Computed values

optPBE-vdW gives the (100) surface of AcOCl [P4/nmm] (6.3 Å film) (remark: doubtful: it includes the strain energy of another functional's geometry) a surface energy of 0.89 J/m². PET-OMat-S (machine-learned potential) gives a (11-20)-oriented WC-type ZrSe surface [P-6m2, #187] (10.6 Å film) a surface energy of 1.13 J/m². PBEsol gives a (100)-oriented BaCoSi surface [P4/nmm, #129] (3.9 Å film) a surface energy of 1.01 J/m². r2SCAN predicts that the (100) surface of Na3VBr6 [C2] (6.7 Å film) (remark: doubtful: the cells may differ in a second way, such as a distortion that only some of them made, so their differences needn't come from the stated change) has a surface energy of 0.17 J/m². HSE06 gives the (110) surface of Rb2Co2NiS4 [Fmmm] (9.8 Å film) (remark: doubtful: it includes the strain energy of another functional's geometry) a surface energy of 0.67 J/m². LDA gives the (010) surface of SrCO3 [P21/m] (10.1 Å film) (remark: doubtful: it includes the strain energy of another functional's geometry) a surface energy of 0.80 J/m². r2SCAN gives a (110)-oriented Rh$_{4}$NiIn$_{5}$ surface [P4/mmm, #123] (8.8 Å film) a surface energy of 1.21 J/m². HISS gives a (010)-oriented TaCo surface [Cmcm, #63] (4.1 Å film) (remark: doubtful: it includes the strain energy of another functional's geometry) a surface energy of 3.26 J/m².